DFT results

DFT-r2SCAN gives Zn2Y2Cu2As3P in Cm a d_min(Y–first shell) of 2.832 angstrom and a distance from Y to its farthest first-shell neighbor of 3.537 angstrom.